DFT results

K2NiF4-type Rb₂MgF₄ (I4/mmm) by r²SCAN → V/N 16.1 Å³ per atom
Fr4ZnAsP (R3m) by HSE06 → ΔEf -0.38 eV/atom
FeO₄ (I4̄2m), at 6 GPa by r²SCAN+D3(BJ) → lowest zone-center optical phonon frequency (negative if imaginary) 135.1 cm-1
Pd₂InSn (P4/mmm) by HSE06 → DOS near EF (about ±0.2 eV) 0.244 states/eV per atom, Voigt–Reuss–Hill shear modulus 24.83 GPa, Young's modulus E in the Hill approximation 69.64 GPa, C11 143.9 GPa, C12 111.9 GPa, C13 103.2 GPa
MgCN₂ (R3̄m), +0.5% (112̄0) biaxial strain by HSE06 → V/N 11.0 Å³ per atom
FeCu₂Ga₄ (I4/mmm), -3% (100) biaxial strain by MACE-MPA-0 (machine-learned potential) → V/N 14.0 Å³ per atom
V₃Co (Pm3̄n) by PBEsol → V/N 12.1 Å³ per atom
Zr₃AuZn₂ (P4mm) by PBEsol (remark: without LO-TO splitting) → top zone-centre optical mode 217 cm-1